With MS-B86bl, we obtain for a substitutional lithium impurity at the magnesium site (site 1 of 3) in Mg3MoO6 in R3 (1 in every 21 substituted) (remark: doubtful: it includes the strain energy of another functional's geometry) a substitution energy of 3.25 eV.

Calculations on a substitutional selenium impurity at the oxygen site in B2MnO6Sr in R-3 (1 in every 24 substituted) with DFT-PBEsol yield a substitution energy of 4.69 eV.

With r2SCAN+rVV10, we obtain for Sb substituting for Mo (3-fold site) in MoReS3Te in Pm (1 in 4) a substitution energy of 3.52 eV.

Calculations on Se substituting for Te in Sn3Te2S2 in P-1 (1 in 10) with DFT-r2SCAN yield a substitution energy of -0.22 eV.

With DFT-PBEsol, we obtain for a substitutional phosphorus impurity at the arsenic site (site 4 of 7) in Al3As7Ga4 in Imm2 (1 in every 14 substituted) a substitution energy of -0.14 eV.

Calculations on a substitutional indium impurity at the zinc site (8-fold site) in BaMg6Zn4 in P-6m2 (1 in every 12 substituted) with PET-MAD-S 1.6 (machine-learned potential) yield a substitution energy of -0.39 eV.

Calculations on a substitutional tin impurity at the antimony site (next to 4 Ga) in AlGa3Sb4 in C2221 (1 in every 16 substituted) with MS1 (remark: doubtful: it includes the strain energy of another functional's geometry) yield a substitution energy of 0.61 eV.

Calculations on Li substituting for Mn in AlB2-type MnB2 in P6/mmm (1 in 8) with SevenNet-0 (machine-learned potential) (remark: not the ground state) yield a substitution energy of -0.50 eV.

With DFT-r2SCAN, we obtain for a substitutional rubidium impurity at the potassium site in Cl2FrK in R-3m (1 in every 7 substituted) a substitution energy of -0.01 eV.

Calculations on a substitutional phosphorus impurity at the oxygen site (next to 3 Hf and 3 Zr) in Hf3O4Zr9 in R32 (1 in every 8 substituted) with DFT-r2SCAN yield a substitution energy of 3.87 eV.

With DFT-PBEsol, we obtain for a substitutional copper impurity at the iron site (4-fold site) in parahibbingite (ClFe2H3O3) (1 in every 8 substituted) a substitution energy of 0.01 eV.

Calculations on a substitutional indium impurity at the gallium site in Ca2GaMg3 in R-3m (1 in every 4 substituted) with DFT-PBEsol yield a substitution energy of -0.18 eV.

With DFT-r2SCAN, we obtain for a substitutional tungsten impurity at the molybdenum site in Al3Mo2V2 in R-3m (1 in every 8 substituted) a substitution energy of 0.31 eV.

With DFT-r2SCAN, we obtain for a substitutional bismuth impurity at the lead site (site 3 of 4) in Pb4Se2SnTe3 in Fmm2 (1 in every 12 substituted) (remark: doubtful) a substitution energy of 1.33 eV.

With PET-OMat-S (machine-learned potential), we obtain for a substitutional germanium impurity at the gallium site in CuGa2Zr6 in P31m (1 in every 12 substituted) (remark: doubtful: it relaxed to a cell whose proportions differ from the given one's by over 8%) a substitution energy of -0.78 eV.

Calculations on a substitutional antimony impurity at the tellurium site (site 1 of 6) in Cd3Hg2MgTe6 in P1 (1 in every 12 substituted) with PET-OMat-S (machine-learned potential) yield a substitution energy of 1.51 eV.

Calculations on a substitutional lithium impurity at the zinc site in As3CsMg2Zn2 in Pmmm (1 in every 8 substituted) with DFT-r2SCAN yield a substitution energy of -0.08 eV.

Calculations on a substitutional silver impurity at the strontium site in CuO2Sr in Cmcm (1 in every 8 substituted) with DFT-HSE06 yield a substitution energy of 5.61 eV.

Calculations on Al substituting for Ge in La2Rh3Ge in P63/mmc (1 in 6) with PET-OMat-S (machine-learned potential) yield a substitution energy of -0.07 eV.

Calculations on a substitutional aluminum impurity at the cobalt site in CoPd3Si4 in Pm (1 in every 4 substituted) with DFT-PBEsol yield a substitution energy of 1.95 eV.

Calculations on a substitutional lead impurity at the tantalum site in Ba2LaO6Ta in R-3 (1 in every 4 substituted) with PET-OMat-S (machine-learned potential) yield a substitution energy of 8.42 eV.

With PET-MAD-S 1.6 (machine-learned potential), we obtain for a substitutional tin impurity at the aluminum site in AlCNbZr in P-3m1 (1 in every 8 substituted) a substitution energy of -0.30 eV.

With DFT-HSE06, we obtain for a substitutional lead impurity at the indium site (site 3 of 4) in AsIn4NP2 in P1 (1 in every 16 substituted) (remark: doubtful: it includes the strain energy of another functional's geometry) a substitution energy of 1.07 eV.

Calculations on a substitutional titanium impurity at the plutonium site in C15 Pt2Pu (1 in every 8 substituted) with DFT-PBEsol yield a substitution energy of 1.40 eV.